Computed values

Within DFT-r2SCAN, the vacancy-H pair (Va_Se–H_i) in 2H-WSe2 (polytype 2H, measured unit-cell dimensions, charge q = +1) (remark: such values missed their lab check, which had only other elements) is found to have an initial-state W 4f binding-energy shift from the perfect crystal (mean over 3 atoms 2.2 Å from the defect's centre) of 0.63 eV, an initial-state Se 3d binding-energy shift from the perfect crystal (one atom 3.1 Å from the defect's centre) of 0.38 eV, an initial-state Se 3d binding-energy shift from the perfect crystal (mean over 6 atoms 3.2 Å from the defect's centre) of 0.39 eV, an initial-state W 4f binding-energy shift from the perfect crystal (mean over 2 atoms 4.0 Å from the defect's centre) of 0.41 eV, an initial-state Se 3d binding-energy shift from the perfect crystal (mean over 3 atoms 4.0 Å from the defect's centre) of 0.14 eV and an initial-state Se 3d binding-energy shift from the perfect crystal (mean over 5 atoms 4.4 Å from the defect's centre) of 0.50 eV.